Calculations on cubic Ni3CoH8 (Pm-3m) with PBEsol yield a magnetic moment of 0.00 μB per atom.

Calculations on LiZnSiB6 (Cmce) with r2SCAN yield a magnetic moment of 0.00 μB per atom.

Calculations on Cu2AsO4 (Pnma) with r2SCAN+U (remark: the magnetic order is undecided) yield a magnetic moment of 0.00 μB per atom.

With PBEsol, we obtain for rhombohedral AgPdCaLiSb2 (R3m) a magnetic moment of 0.00 μB per atom.

With r2SCAN+rVV10, we obtain for monoclinic RuSb2As2 (P21/c) a magnetic moment of 0.00 μB per atom.

With r2SCAN+rVV10, we obtain for tetragonal ZnTe (P4/nmm) a magnetic moment of 0.00 μB per atom.

With r2SCAN+U, we obtain for LaCu2O4 (Ima2) a magnetic moment of 0.00 μB per atom.

With r2SCAN+U, we obtain for CuBe4AlO6 (R-3m) a magnetic moment of 0.00 μB per atom.